Simulation summary

MoReS2Te2 [P-6m2]
functional: r²SCAN+D3(BJ)
density of states within about 0.2 eV of the Fermi energy: 0.276 states/eV per atom

Li2PtCd [F-43m]
functional: r²SCAN
density of states within about 0.2 eV of the Fermi energy: 0.291 states/eV per atom
mean magnitude of the group velocity on the Fermi surface: 8.136 10⁵ m/s
G_Hill: 14.02 GPa
VRH Young's modulus: 39.53 GPa
elastic tensor component C11: 76.25 GPa
elastic tensor component C12: 71.48 GPa

cubic Tl [Fm-3m], shear strain of +4.5% between the [001] and [110] directions
functional: WC
density of states within about 0.2 eV of the Fermi energy: 0.547 states/eV per atom
mean magnitude of the group velocity on the Fermi surface: 11.39 10⁵ m/s
total energy per atom referenced to zero strain: 0.864 meV atom⁻¹
shearing stress: 0.370 GPa

GaAlNAs [P3m1]
functional: LDA
density of states within about 0.2 eV of the Fermi energy: 0.101 states/eV per atom

hexagonal WHfN2 [P-6m2]
functional: GGA-PBE
density of states within about 0.2 eV of the Fermi energy: 0.234 states/eV per atom
mean magnitude of the group velocity on the Fermi surface: 2.825 10⁵ m/s
G_Hill: 154.2 GPa
VRH Young's modulus: 392.2 GPa
elastic tensor component C11: 542.3 GPa
elastic tensor component C12: 194.9 GPa

B2 NiAl [Pm-3m], +0.8% biaxial strain in the (111) plane
functional: GGA-PBE
density of states within about 0.2 eV of the Fermi energy: 0.421 states/eV per atom
mean magnitude of the group velocity on the Fermi surface: 7.240 10⁵ m/s
total energy per atom referenced to zero strain: 1.715 meV atom⁻¹
mean biaxial stress (tension positive): 2.757 GPa

TlAl2CSb [P4mm]
functional: GGA-PBEsol
density of states within about 0.2 eV of the Fermi energy: 0.414 states/eV per atom

hexagonal MoTiN2 [P-6m2]
functional: r²SCAN
density of states within about 0.2 eV of the Fermi energy: 0.558 states/eV per atom
mean magnitude of the group velocity on the Fermi surface: 2.619 10⁵ m/s

NiAs-type TiSb
functional: GGA-PBEsol
density of states within about 0.2 eV of the Fermi energy: 0.901 states/eV per atom
mean magnitude of the group velocity on the Fermi surface: 2.522 10⁵ m/s

rhombohedral ordered Sn0.5Ge0.5 [R-3m], under biaxial strain of -4.5% in the (11-20) plane
functional: GGA-PBEsol
density of states within about 0.2 eV of the Fermi energy: 0.207 states/eV per atom
mean magnitude of the group velocity on the Fermi surface: 5.028 10⁵ m/s
total energy per atom referenced to zero strain: 32.62 meV atom⁻¹
mean biaxial stress (tension positive): -3.868 GPa

monoclinic ZnPdMg4 [C2/m], ε_[010] = +1%, uniaxial
functional: GGA-PBE
density of states within about 0.2 eV of the Fermi energy: 0.278 states/eV per atom

orthorhombic HgBa2GeO5 [Pmm2]
functional: WC
density of states within about 0.2 eV of the Fermi energy: 0.142 states/eV per atom